DFT results

## Zr4PtSi (space group P4/mcc)
PET-MAD-S 1.6 (machine-learned potential) results
G_VRH: 54.38 GPa
Young's modulus (Voigt–Reuss–Hill average): 141.1 GPa
elastic stiffness coefficient c11: 186.0 GPa
elastic stiffness coefficient c12: 92.72 GPa
elastic stiffness coefficient c13: 69.78 GPa
elastic stiffness coefficient c33: 209.2 GPa